Computed values

Compound	Symmetry	System	Functional	Net spin on the atom (in its Voronoi cell) [electrons]
diamond cubic Si	Fd-3m	C on Si's site next to interstitial N, charge 0, spin 1/2, about C1 symmetry, nucleus: Si with 1 N at 1.79 Å and 3 Si at 2.33 to 2.45 Å, 3.05 Å from the atom with the most spin	PBEsol on HSE06 geometries	0.016